Q: What does r²SCAN+rVV10 give for a CuSbP2S6 monolayer isostructural with monolayer CuInP2S6 (uniform polarization reversal at fixed lattice, starting with the dipole pointing up, s is the path length over all atoms) (remark: not checked against measurements)?
A: The electric potential of the vacuum above relative to the vacuum below at s = 0.32 Å is 0.23 V, the electric potential of the vacuum above relative to the vacuum below at s = 0.69 Å is 0.20 V, the electric potential of the vacuum above relative to the vacuum below at s = 1.06 Å is 0.13 V, the electric potential of the vacuum above relative to the vacuum below at s = 1.45 Å is 0.06 V, the electric potential of the vacuum above relative to the vacuum below at s = 1.71 Å is 0.06 V and the electric potential of the vacuum above relative to the vacuum below at s = 2.08 Å is 0.00 V.